Ca4BiTe2Br in P2 by GGA-PBEsol => V/N 31.1 Å³ per atom
rhombohedral Ag1 La1 O2 in R-3m, #166 by BLYP => formation enthalpy -2.43 eV per atom